Simulation summary

electron-impact ion-pair formation from gas-phase AsOCl2 giving AsCl2⁺ and O⁻ by B2GP-PLYP-D3(BJ)//ωB97X-D3(BJ) (remark: not checked against measurements) → thermochemical threshold energy at 0 K 10.36 eV
gas-phase ion-pair formation e⁻ + MoCp(allyl)(CO)2 → Mo(allyl)(CO)2⁺ + Cp⁻ + e⁻ by r2SCAN-D4//ωB97X-D3(BJ) (remark: not checked against measurements) → thermochemical threshold energy at 0 K 9.72 eV
gas-phase dissociative ionization e⁻ + InH3(OMe2) → InH2(OMe2) + H⁺ + 2 e⁻ by PBE0-D3(BJ)//ωB97X-D3(BJ) (remark: not checked against measurements) → thermochemical threshold energy at 0 K 16.64 eV
electron-impact ion-pair formation from gas-phase IrF(CO) giving Ir(CO)⁺ and F⁻ by CCSD(T)//ωB97X-D3(BJ) (remark: not checked against measurements) → thermochemical threshold energy at 0 K 9.42 eV
RuH2(CO)2⁻ formation from gaseous RuH2(CO)3 by electron-induced dipolar dissociation with loss of CO⁺ by PBE0-D3(BJ)//ωB97X-D3(BJ) (remark: not checked against measurements) → thermochemical threshold energy at 0 K 14.18 eV
gas-phase dissociative ionization e⁻ + BMe(OiPr) → B(OiPr)⁺ + CH3 + 2 e⁻ by PBE0-D3(BJ)//ωB97X-D3(BJ) (remark: not checked against measurements) → thermochemical threshold energy at 0 K 11.00 eV
gas-phase dissociative ionization e⁻ + HfF(NMe2)3 → HfF(NMe2)2 + NMe2⁺ + 2 e⁻ by r2SCAN-D4//ωB97X-D3(BJ) (remark: not checked against measurements; a ground state's spin is unsure; the ion is taken intact, though it has a lower isomer) → thermochemical threshold energy at 0 K 12.44 eV
F⁺ fragment ion production via e⁻ + RuO2F2 → RuO2F + F⁺ + 2e⁻ in the gas phase by ωB97M-V//ωB97X-D3(BJ) (remark: not checked against measurements) → thermochemical threshold energy at 0 K 20.49 eV
gas-phase dissociative electron attachment e⁻ + Ru(allyl)(CO)2 → Ru(CO)2 + allyl⁻ by ωB97M-V//ωB97X-D3(BJ) (remark: not checked against measurements) → thermochemical threshold energy at 0 K 2.74 eV
gas-phase ion-pair formation e⁻ + SiMe3(O2CH) → SiMe2(O2CH)⁺ + CH3⁻ + e⁻ by B2GP-PLYP-D3(BJ)//ωB97X-D3(BJ) (remark: not checked against measurements) → thermochemical threshold energy at 0 K 9.66 eV
electron-impact ion-pair formation from gas-phase AsOBr2 giving AsBr2⁺ and O⁻ by B2GP-PLYP-D3(BJ)//ωB97X-D3(BJ) (remark: not checked against measurements) → thermochemical threshold energy at 0 K 10.19 eV
gas-phase dissociative ionization e⁻ + Ni(C2Me2)(CO)2 → Ni(CO)2 + MeC≡CMe⁺ + 2 e⁻, C2Me2: 2-butyne by r2SCAN-D4//ωB97X-D3(BJ) (remark: not checked against measurements) → thermochemical threshold energy at 0 K 10.83 eV
gas-phase dissociative ionization e⁻ + InMe(OMe)2 → InMe(OMe) + OCH3⁺ (rearranged) + 2 e⁻ by B2GP-PLYP-D3(BJ)//ωB97X-D3(BJ) (remark: not checked against measurements) → thermochemical threshold energy at 0 K 10.25 eV
the gas-phase ion-pair formation e⁻ + SiH3(NSi2H6) → SiH3⁻ + NSi2H6⁺ (rearranged) + e⁻ by CCSD(T)//ωB97X-D3(BJ) (remark: not checked against measurements) → thermochemical threshold energy at 0 K 9.08 eV
H⁺ fragment ion production via e⁻ + RhH(PF3)2 → Rh(PF3)2 + H⁺ + 2e⁻ in the gas phase by r2SCAN-D4//ωB97X-D3(BJ) (remark: not checked against measurements) → thermochemical threshold energy at 0 K 16.36 eV
electron-impact cracking of GeClBr2 gas to GeClBr⁺ + Br + 2e⁻ by CCSD(T)//ωB97X-D3(BJ) (remark: not checked against measurements) → thermochemical threshold energy at 0 K 11.26 eV